BaMn3(P2O7)2 (P2_1/c, #14), calculated at 300 K | r2SCAN+U | median phonon MFP for thermal transport: 30 nm | median phonon group velocity (heat-carrying modes): 2.8 km s⁻¹ | median heat-carrier lifetime: 9.7 ps